Simulation summary

## Heusler MnCo2Si
r²SCAN results
calculated VBM–CBM gap: 0.00 eV
measured: band gap 0 eV (full-Heusler, metallic, no gap)

## Gd3GaO6 (R-3)
HSE results
calculated VBM–CBM gap: 5.47 eV

## PdRh3La6 (P21/m, No. 11)
r²SCAN results
calculated VBM–CBM gap: 0.00 eV

## Zn2HgTe3 (Cc, No. 9)
HSE results
calculated VBM–CBM gap: 1.44 eV